Computed values

compound  space group  case  method  remark  result
gas-phase ligand-exchange reaction SiCl₄ + Al(CH₃)₃ → SiCl₃CH₃ + Al(CH₃)₂Cl  -  -  transition-state theory with Eckart tunneling on PBE0-D3(BJ)//ωB97X-D3(BJ)  not checked against measurements  log₁₀ of the second-order rate constant (cm³ molecule⁻¹ s⁻¹) in the infinite-pressure limit at 100 °C -24.6; log₁₀ of the second-order rate constant (cm³ molecule⁻¹ s⁻¹) in the infinite-pressure limit at 200 °C -22.6; log₁₀ of the second-order rate constant (cm³ molecule⁻¹ s⁻¹) in the infinite-pressure limit at 300 °C -21.2; log₁₀ of the second-order rate constant (cm³ molecule⁻¹ s⁻¹) in the infinite-pressure limit at 400 °C -20.2
monoclinic gallia  -  substitutional Co impurity at the Ga site, charge +1, spin 1/2, on the Ga site with 6 O at a mean 2.00 Å, about Cs symmetry, nucleus: Ga with 4 O at 1.83 to 1.91 Å, 3.4 Å from the atom with the most spin, mean of 2 alike  r2SCAN on HSE06 geometries  -  ⁶⁹Ga quadrupolar coupling constant CQ 20.5 MHz; Voronoi spin population of the atom 0.001 electrons
bare W(110)  -  SiH3(NSi2H6) adsorbed on a full inhibitor layer of (dimethylamino)trimethylsilane (bound by SiMe3(NMe2) → SiC5H14N* + ½ H2; 2.0 per nm²), 1.48 nm² cell  rev-vdW-DF2//r2SCAN+rVV10  not checked against measurements; the inhibitors move aside, over an unknown barrier  adsorption energy of the intact molecule, negative when bound -2.44 eV
wurtzite GaN  P63mc  Ga on N's site, net spin 3 μB at charge +1 and 2 μB at charge 0  DFT-r2SCAN  such values missed their lab check  energy released on relaxing charge state +1 from the equilibrium geometry of charge state 0 to its own 0.51 eV; Huang–Rhys S of the final charge state +1 after a vertical transition at the geometry of charge state 0 14; effective phonon energy at charge +1, +1/0 configuration coordinate 31 meV; energy released on relaxing charge state 0 from the equilibrium geometry of charge state +1 to its own 0.53 eV; Huang–Rhys S of the final charge state 0 after a vertical transition at the geometry of charge state +1 13; effective phonon energy at charge 0, +1/0 configuration coordinate 33 meV
acid ionization [MoO₂(H₂PO₄)₂(H₂O)₂](aq) ⇌ H⁺(aq) + [MoO₂(H₂PO₄)₂(OH)(H₂O)]⁻(aq)  -  ligand, in any protonation state: phosphate  PBE0-D3(BJ)/SMD//B3LYP-D4 with no outer waters and a literature proton hydration energy  the same calculation in ωB97M-V/SMD missed its lab check; the method's mean absolute error on like measurements is 4.1 log units  acid dissociation exponent at 25 °C -3.6
Σ19 (331)[1-10] symmetric tilt grain boundary in rock-salt TiC  -  -  RPBE  not checked against measurements  GB energy 1.728 J/m²
hcp cobalt metal  #194  -  optB88-vdW  -  change in equilibrium volume relative to rev-vdW-DF2 1.4 %
beta-Si3N4  P63/m  Ge on Si's site next to a vacancy of N, on the N site with 3 Si neighbours at a mean 1.73 Å, net spin 1 μB at charge 0 and 0 μB at charge -1, in a metastable form at charge -1  DD-r2SCAN  such barriers missed their lab check, and real ones can be far lower  Marcus activation energy for electron capture by the defect in charge state 0 0.97 eV; classical hole trapping barrier from configuration-coordinate potential energy curves, defect charge -1 before capture 1.90 eV; Marcus activation energy for hole capture by the defect in charge state -1 1.29 eV